{"formula": "B3 magnesium selenide", "xc": "r²SCAN", "volume [Å³ per atom]": 26.2}
{"formula": "YZrZnCd", "sg": "I4/mmm, tetragonal", "xc": "N12", "calculated energy band gap [eV]": 0.00}